Calculated properties

Pd2Ge in #194, under an applied pressure of 10 GPa by PBE → N(E) within ~0.2 eV of EF 0.495 states/eV per atom
MnFeNi6 in #123, in the MnFePd6 lattice by LDA → N(E) within ~0.2 eV of EF 0.972 states/eV per atom, spin polarisation near the Fermi level -56.24 %, largest atomic spin magnetic moment 3.595 μB
KLaCd2O4 in P4/mmm, +1% uniaxial strain along [100], other dimensions held by PBE+D3 → N(E) within ~0.2 eV of EF 0.084 states/eV per atom
Nb2CN in #129, uniaxial strain ε = +3% along [001] by PBEsol → N(E) within ~0.2 eV of EF 0.456 states/eV per atom
Pb3C2Ge in #156, under an applied pressure of 2 GPa by PBEsol → N(E) within ~0.2 eV of EF 0.216 states/eV per atom
ZrN in #194 by LDA → N(E) within ~0.2 eV of EF 0.257 states/eV per atom
Cr3Si-type Nb3Al, (110)-plane biaxial strain: +1%, cell clamped out of plane by r2SCAN → N(E) within ~0.2 eV of EF 1.397 states/eV per atom, mean in-plane stress σ∥ (positive = tensile) 2.941 GPa
YAl2Si2 in #164 by PBEsol → N(E) within ~0.2 eV of EF 0.323 states/eV per atom, Drude ħω_p (rms average over x, y and z) 4.680 eV, in-plane Drude plasma frequency 5.602 eV, Drude plasma energy ħω_p along the c axis 1.718 eV, orientation-averaged ρλ product 17.21 10⁻¹⁶ Ω m², (ρλ)_ab 12.22 10⁻¹⁶ Ω m²
SrZn2Sb2 in #164, uniaxial strain ε = +1.5% along [11-20] by PBEsol (remark: doubtful) → N(E) within ~0.2 eV of EF 0.050 states/eV per atom
Li3AuBr4 in I4/mmm by PBE → N(E) within ~0.2 eV of EF 0.089 states/eV per atom
CuZr in #8, -1% (001) biaxial strain by PBEsol → N(E) within ~0.2 eV of EF 0.980 states/eV per atom
W2Ta3 in #69, uniaxial strain ε = -1% along [100] by r2SCAN → N(E) within ~0.2 eV of EF 0.830 states/eV per atom, strain energy 1.309 meV per atom, σ (uniaxial, tension positive) -2.615 GPa
HfTiMoN3 in #107 by revTPSS (remark: doubtful: the k-mesh, or the interpolation on it, may be too coarse) → N(E) within ~0.2 eV of EF 0.386 states/eV per atom
W3Re in Immm, +1.6% uniaxial strain along [010], other dimensions held by r2SCAN → N(E) within ~0.2 eV of EF 0.592 states/eV per atom, average Fermi velocity 6.382 10⁵ m/s, strain energy 6.777 meV per atom, σ (uniaxial, tension positive) 8.569 GPa
In2AlNAs2 in #156, under an applied pressure of 4.5 GPa by PBE → N(E) within ~0.2 eV of EF 0.167 states/eV per atom
Fe7Pd in Cmmm, +1% uniaxial strain along [100] by PBE → N(E) within ~0.2 eV of EF 0.935 states/eV per atom, spin polarisation near the Fermi level 2.31 %, largest atomic spin magnetic moment 2.690 μB, strain energy 0.372 meV per atom, σ (uniaxial, tension positive) 0.768 GPa
Pd5TlAs in #123, under uniaxial strain of +2% in the [100] direction, other dimensions fixed by PBEsol → N(E) within ~0.2 eV of EF 0.160 states/eV per atom, strain energy 4.310 meV per atom, σ (uniaxial, tension positive) 4.215 GPa
TiSi in Cmmm, -0.8% uniaxial strain along [001] by r2SCAN → N(E) within ~0.2 eV of EF 0.548 states/eV per atom
TiNbGe2Si2 in F222, +2% uniaxial strain along [010] by PBE → N(E) within ~0.2 eV of EF 0.293 states/eV per atom, strain energy 4.816 meV per atom, σ (uniaxial, tension positive) 4.684 GPa
WNbCo6 in #187 by PBEsol → N(E) within ~0.2 eV of EF 0.969 states/eV per atom, largest atomic spin magnetic moment 0.000 μB
Sr2BiTaO6 in #123 by LAK → N(E) within ~0.2 eV of EF 0.086 states/eV per atom
TaNbMo2P4 in #44 by PBE → N(E) within ~0.2 eV of EF 0.490 states/eV per atom
alpha-Ti, +0.5% (0001) biaxial strain by PBE → N(E) within ~0.2 eV of EF 1.095 states/eV per atom, average Fermi velocity 2.712 10⁵ m/s, strain energy 0.473 meV per atom, mean in-plane stress σ∥ (positive = tensile) 0.935 GPa
CrTiNbN3 in #156, -2% (11-20) biaxial strain by PBEsol → N(E) within ~0.2 eV of EF 0.407 states/eV per atom, spin polarisation near the Fermi level -6.28 %, largest atomic spin magnetic moment 2.099 μB, strain energy 14.16 meV per atom, mean in-plane stress σ∥ (positive = tensile) -12.02 GPa
HfCuTeSe in #160, under an applied pressure of 8 GPa by PBE → N(E) within ~0.2 eV of EF 0.520 states/eV per atom, average Fermi velocity 4.540 10⁵ m/s
Pd in Fm-3m by LDA → N(E) within ~0.2 eV of EF 2.146 states/eV per atom, average Fermi velocity 2.978 10⁵ m/s
Ti2NbVN4 in #12, +0.8% (100) biaxial strain by PBEsol → N(E) within ~0.2 eV of EF 0.483 states/eV per atom, strain energy 1.894 meV per atom, mean in-plane stress σ∥ (positive = tensile) 4.013 GPa
TaWO4 in #65 by RPBE → N(E) within ~0.2 eV of EF 0.509 states/eV per atom
Ru5Rh in #187 by TPSS → N(E) within ~0.2 eV of EF 0.880 states/eV per atom
Pt4Ni2Ge3 in #38, uniaxial strain ε = -1% along [001] by PBEsol → N(E) within ~0.2 eV of EF 0.265 states/eV per atom, strain energy 0.315 meV per atom, σ (uniaxial, tension positive) -0.795 GPa
ZrWSiN in R3m by WC → N(E) within ~0.2 eV of EF 0.636 states/eV per atom, average Fermi velocity 3.413 10⁵ m/s
Ni2Ge in #194, in the Pd2Ge lattice by PBEsol → N(E) within ~0.2 eV of EF 0.882 states/eV per atom, largest atomic spin magnetic moment 0.000 μB